Calculated properties

With rev-vdW-DF2, we obtain for a sheet of Ag2TeCl6 [R-3] (1 layer) a calculated band gap of 2.33 eV.
Calculations on monoclinic BBiO3(100) [P21/c, no. 14] (thickness t = 12.4 Å) with MS-PBEl yield an E_vac − E_CBM of 1.88 eV.
Calculations on orthorhombic MoW6(010) [Fmmm, no. 69] (thickness t = 8.9 Å) with EAM (force field) yield a surface energy of 2.51 J/m².
Calculations on tetragonal InSnZr2 [P4/mmm, no. 123] with r2SCAN yield a lattice constant a of 4.488 angstrom and a c-axis lattice parameter of 4.379 angstrom.
Calculations on the neutral vanadium vacancy (Vac_V) (site 1 of 2) in monoclinic C6Nb3V2W [Pm, no. 6] (24-site supercell, all Δμ = 0 relative to the elemental phases) with PBEsol yield a formation enthalpy of 4.74 eV.
Calculations on Al incorporated on the Zn sublattice (Al_Zn) (site 1 of 2) in monoclinic As3Sr2Zn2 [C2/m, no. 12] (substitution level 1/12) with r2SCAN yield a ΔE_sub of 0.16 eV.
With HSE12, we obtain for rhombohedral Al5AsPSb3(11-20) [R3m, no. 160] (thickness t = 4.2 Å) an ionisation energy of 6.00 eV.
With EAM (force field), we obtain for the (101) surface of CoNi5 [P4/mmm] (11.9 Å film) a surface energy of 2.08 J/m².